First-principles data

r²SCAN run on RuIr2 (Immm, No. 71), (0 5 1) surface finished: E_surf = 2.92 J/m²
r²SCAN run on Ti3Cu4Ga4 (Immm, No. 71) finished: elongation of the equilibrium crystal habit = 1.09, flatness of the equilibrium crystal habit = 1.133, relative area of the most exposed facet family in the Wulff construction = 37 %, Wulff-shape surface energy Σγ_hkl A_hkl/ΣA_hkl = 1.63 J/m², energy of formation for a particle 5 nanometres in size = -0.144 eV per atom, Wulff shape sphericity Ψ = 0.94
HSE06+D3 run on Ag2Ga2Se3S (C2, No. 5) finished: computed minimum direct band gap = 1.75 eV, density ρ = 5.62 g/cm³, energy relative to competing phases = 2 meV per atom
r²SCAN run on ordered Sr0.5Ca0.5O2 (P4/mmm, No. 123) finished: ΔHf = -2.05 eV per atom
r²SCAN run on Hg8Cd3WTe8S4 (Cm, No. 8) finished: atomic volume = 31.9 Å^3/atom
r2SCANh run on Ag8Cd4Si4SeS15 (Cm, No. 8) finished: computed bandgap = 1.94 eV
r²SCAN run on Ru2VIn (Fm-3m, No. 225), (1 1 0) surface finished: E_surf = 2.07 J/m²
HSE06 run on α-ZnP2O6 (C2/c) finished: ΔHf = -2.15 eV per atom; vs expt.: ZnP2O6 (phase not stated): formation enthalpy -497.9 kcal/mol, or -2.399 eV/atom (single crystal, 298.15 K)